r²SCAN and r²SCAN+rVV10 run on PS4Y [P-1, triclinic] finished: highest polar longitudinal frequency = 633 cm-1
r²SCAN and r²SCAN+rVV10 run on GeTe [Pnma, orthorhombic] finished: highest polar longitudinal frequency = 185 cm-1
r2SCAN run on InO6TeY [P312, trigonal] finished: highest polar longitudinal frequency = 724 cm-1
r²SCAN+U and HSE06 run on MnZrF6 [R-3] finished: highest polar longitudinal frequency = 635 cm-1
r2SCAN run on Ga5O12Y3 [Ia-3d, cubic] finished: highest polar longitudinal frequency = 717 cm-1
r2SCAN run on breyite (CaSiO3) [P-1] finished: highest polar longitudinal frequency = 1103 cm-1
r2SCAN run on Cd2MgO3 [Cc, monoclinic] finished: highest polar longitudinal frequency = 586 cm-1
r2SCAN run on KLiO5Si2 [P21, monoclinic] finished: highest polar longitudinal frequency = 1170 cm-1
r²SCAN and r²SCAN+rVV10 run on Cs3CdCl5 [I4/mcm] finished: highest polar longitudinal frequency = 288 cm-1
r2SCAN run on BaCaO6SeSr [F-43m, cubic] finished: highest polar longitudinal frequency = 720 cm-1
r²SCAN+U and HSE06 run on Ba6Mn5O16 [Cmce, orthorhombic] finished: highest polar longitudinal frequency = 752 cm-1
r2SCAN run on Cl3O6Pr3W [P63/m, hexagonal] finished: highest polar longitudinal frequency = 667 cm-1
r²SCAN+U and r²SCAN+U+rVV10 run on Cl13Mo6Na [P-1, triclinic] finished: highest polar longitudinal frequency = 382 cm-1
r2SCAN run on O8Sr2Ti3 [C2/m, monoclinic] finished: highest polar longitudinal frequency = 744 cm-1
r2SCAN run on 2H-LiNbS2 [P63/mmc] finished: highest polar longitudinal frequency = 458 cm-1
r2SCAN run on Na5ReO6 [C2/m] finished: highest polar longitudinal frequency = 730 cm-1
r2SCAN run on B2Cu2S3Se [C2, monoclinic] finished: highest polar longitudinal frequency = 669 cm-1
r²SCAN+U and HSE06 run on orthoferrite SmFeO3 [Pnma] finished: highest polar longitudinal frequency = 653 cm-1
r²SCAN and HSE06 run on IrO12P3Ta [P1, triclinic] finished: highest polar longitudinal frequency = 1247 cm-1
r2SCAN run on Hf3O8Si [I-42m, tetragonal] finished: highest polar longitudinal frequency = 929 cm-1
r²SCAN and r²SCAN+rVV10 run on BaCuScTe3 [Cmcm, orthorhombic] finished: highest polar longitudinal frequency = 229 cm-1
r2SCAN run on cubic CsClO4 [F-43m] finished: highest polar longitudinal frequency = 1152 cm-1
r²SCAN and HSE06 run on Sr3GdRhO6 [R-3c] finished: highest polar longitudinal frequency = 595 cm-1
r²SCAN+U and HSE06 run on FeO4Ta [C2/m, monoclinic] finished: highest polar longitudinal frequency = 1013 cm-1